First-principles data

Compound, Space group, Case, Functional, Remark, Result
amorphous InGaZnO4 generated with a cooling rate of 3 K/ps, -, "O atom (neighbours Ga at 1.85 Å (which has 4 O), Ga at 1.90 Å (4 O), In at 2.08 Å (5 O); 2.53 Å from the defect) at an O vacancy holding one H (charge +1; as H on metal; the missing O was bonded to 1 In and 2 Ga; nearest metals Ga at 1.5 Å, Ga at 2.0 Å, In at 2.5 Å, In at 3.2 Å and Ga at 3.6 Å)", HSE06 ΔSCF on r2SCAN geometries, "not checked against measurements; a learned potential made the glass; includes a lasting rearrangement of the glass; without the cell's charged background, about 0.2 eV higher per unit of positive charge", core-level O 1s binding-energy shift (relative to its element's mean in the defect-free film) 0.93 eV
alpha-quartz SiO2, "P3221, trigonal", "As atom occupying a Si lattice site neighboring a Mg atom occupying a Si lattice site, charge -1, atom: O with 1 As at 1.62 Å and 1 Mg at 1.99 Å, 1.6 Å from the defect", PBEsol ΔSCF on r2SCAN geometries, such values missed their lab check, core-level O 1s binding-energy shift (relative to the perfect crystal) -1.35 eV
amorphous In-Ga-Zn-O (In:Ga:Zn = 3:1:2), -, "O atom (neighbours In at 2.10 Å (which has 6 O), In at 2.14 Å (6 O), In at 2.18 Å (6 O); 3.24 Å from the defect) at interstitial H (charge -1; as H on metal; nearest metals In at 1.8 Å, Zn at 1.8 Å, In at 2.8 Å, Zn at 2.8 Å and Zn at 3.0 Å)", HSE06 ΔSCF on r2SCAN geometries, "not checked against measurements; a learned potential made the glass; usually not the lowest form at this charge; includes a lasting rearrangement of the glass; without the cell's charged background, about 0.2 eV higher per unit of positive charge", core-level O 1s binding-energy shift (relative to its element's mean in the defect-free film) -0.77 eV
In-Ga-O in the amorphous phase (In:Ga at. ratio 1:1), -, "O atom (of a hydroxyl; neighbours In at 2.13 Å (which has 6 O), In at 2.13 Å (5 O); H at 0.982 Å; 0.98 Å from the defect) at interstitial H (charge +1; as a hydroxyl; nearest metals Ga at 2.4 Å, In at 2.7 Å, In at 2.8 Å, Ga at 3.1 Å and Ga at 3.3 Å)", r2SCAN ΔSCF, "a learned potential made the glass; without the cell's charged background, about 0.2 eV higher per unit of positive charge", core-level O 1s binding-energy shift (relative to its element's mean in the defect-free film) 1.03 eV
Si(001) with an overlayer of SiO2 (model 3), -, O atom (bonded to 2 Si at 1.65 to 1.66 Å with an angle of 156°; 1.9 Å from the defect's centre; at the interface) at a Si vacancy (charge 0; 0.6 Å into the Si from the interface) in a stack, r2SCAN ΔSCF on HSE06 geometries, atoms' shifts narrowly missed their lab check; one small model of the interface; includes a wider rearrangement of the stack; atoms move off their sites, core-level O 1s binding-energy shift (relative to the same atom without the defect) 0.12 eV
bare α-Al2O3(0001), -, "O atom (bonded to C, and to Al of the surface) of intact adsorbed acetic acid, coverage 0.73 per nm²", PBEsol ΔSCF on r2SCAN+rVV10 geometries, "not checked against measurements; at best metastable, as a reacted form is lower; less sure, as electrons probably drifted into a level that the hole pulls down", core-level O 1s binding-energy shift (relative to O bonded to C in gaseous AcOH) 0.98 eV
"aminated monoclinic HfO2(001) slab with 3.8 NH2 and 3.8 OH per nm², both in bridge sites", -, "O atom (in C2H3O2; bonded to C; accepting an H bond from N) of reacted acetic acid (split into C2H3O2 (on Hf) and H (on N)), coverage 0.95 per nm²", HSE06 ΔSCF on r2SCAN+rVV10 geometries, "not checked against measurements; the surface is metastable, as it has a lower form; other products may be lower", core-level O 1s binding-energy shift (relative to O bonded to C in gaseous AcOH) -2.01 eV
amorphous Al2O3/amorphous InGa3Zn2O8 heterostructure, -, "O atom (bonded to 1 Al at 1.81 Å, 1 Ga at 1.89 Å and 1 Zn at 1.95 Å; 3.0 Å from the defect's centre; 0.2 Å into the amorphous InGa3Zn2O8 from the interface) at interstitial H (charge +1; 0.7 Å into the amorphous InGa3Zn2O8 from the interface) in a stack", PBEsol ΔSCF on HSE06 geometries, atoms' shifts narrowly missed their lab check; one small model of the interface; includes a wider rearrangement of the stack, core-level O 1s binding-energy shift (relative to the same atom without the defect) 1.48 eV; initial-state part of the O 1s shift (relative to the same atom without the defect) 1.56 eV; final-state (screening) part of the O 1s shift (relative to the same atom without the defect) -0.08 eV
amorphous In-Ga-Zn-O (In:Ga:Zn = 4:2:3), -, "O atom (neighbours Ga at 1.91 Å (which has 4 O), Zn at 2.00 Å (3 O), In at 2.13 Å (5 O); 2.35 Å from the defect) at an O vacancy holding one H (charge -1; as H on metal; the missing O was bonded to 1 In, 1 Ga and 2 Zn; nearest metals Zn at 1.6 Å, In at 2.0 Å, In at 2.2 Å, Zn at 2.3 Å and Ga at 3.0 Å)", LAK ΔSCF on r2SCAN geometries, "not checked against measurements; a learned potential made the glass; it may ionize in a larger cell; metals trap two of the electrons, and in HSE06 such forms are almost never as stable as charge +1; without the cell's charged background, about 0.2 eV higher per unit of positive charge", core-level O 1s binding-energy shift (relative to its element's mean in the defect-free film) -0.39 eV
amorphous In-Ga-Zn-O (In:Ga:Zn = 1:4:1), -, hydroxyl's O at interstitial H (charge +1), HSE06 ΔSCF on r2SCAN geometries, "a learned potential made the glass; without the cell's charged background, about 0.2 eV higher per unit of positive charge; some sites include a lasting rearrangement of the glass", "core-level O 1s binding-energy shift (relative to its element's mean in the defect-free film, mean over 8 sites) 1.31 eV; core-level O 1s binding-energy shift (relative to its element's mean in the defect-free film, lowest of 8 sites) 0.57 eV; core-level O 1s binding-energy shift (relative to its element's mean in the defect-free film, highest of 8 sites) 1.80 eV"